{"compound": "Pt", "space_group": "Fm-3m", "system": "(311) surface, 7.1 Å film", "method": "DFT (LDA)", "remark": "doubtful: it includes the strain energy of another functional's geometry", "surface energy [J/m2]": 2.4, "experimental value": "Pt (Fm-3m): mean surface energy 2.28 J/m² (at the melting point)"}
{"compound": "orthorhombic CeGaO3 (cerium gallate)", "space_group": "Pnma, orthorhombic", "system": "(100) surface, film thickness 8.2 Å", "method": "SevenNet-l3i5 (machine-learned potential)", "surface energy [J/m2]": 0.8}
{"compound": "tetragonal ZrTa2Nb3", "space_group": "P4/mmm, tetragonal", "system": "(110) surface, film thickness 4.7 Å", "method": "r²SCAN+SOC", "remark": "doubtful: it includes the strain energy of another functional's geometry", "surface energy [J/m2]": 2.1}
{"compound": "orthorhombic MgNiSi", "space_group": "Pnma, orthorhombic", "system": "(010) surface, film thickness 5.9 Å", "method": "MACE-MPA-0 (machine-learned potential)", "surface energy [J/m2]": 1.3}
{"compound": "tetragonal Zr2NbIn", "space_group": "P4/mmm, tetragonal", "system": "(110) surface, film thickness 12.4 Å", "method": "DFT-r2SCAN", "surface energy [J/m2]": 1.7}
{"compound": "monoclinic Hf3TaNb2C6", "space_group": "C2/m, monoclinic", "system": "(010) surface, film thickness 9.6 Å", "method": "r²SCAN+SOC", "remark": "doubtful: it includes the strain energy of another functional's geometry", "surface energy [J/m2]": 3.5}
{"compound": "tetragonal In2GeSTe2", "space_group": "I4mm, tetragonal", "system": "(110) surface, film thickness 11.8 Å", "method": "MS0", "remark": "doubtful: it includes the strain energy of another functional's geometry", "surface energy [J/m2]": 0.1}
{"compound": "tetragonal Cu2Al5", "space_group": "I4/mmm, tetragonal", "system": "(110) surface, film thickness 9.9 Å", "method": "DFT-r2SCAN", "surface energy [J/m2]": 1.2}
{"compound": "cubic ScNi", "space_group": "Pm-3m, cubic", "system": "(110) surface, film thickness 17.7 Å", "method": "MACE-MPA-0 (machine-learned potential)", "surface energy [J/m2]": 1.1}
{"compound": "rhombohedral MgCd2HgTe4", "space_group": "R3m, rhombohedral", "system": "(11-20) surface, film thickness 4.6 Å", "method": "DFT-r2SCAN", "surface energy [J/m2]": 0.2}
{"compound": "orthorhombic Ga3Al2P5", "space_group": "Imm2, orthorhombic", "system": "(100) surface, film thickness 3.9 Å", "method": "DFT-r2SCAN", "surface energy [J/m2]": 0.8}
{"compound": "Mn2FeSn", "space_group": "F-43m", "system": "(110) surface, 8.4 Å film", "method": "DFT-r2SCAN", "surface energy [J/m2]": 0.8}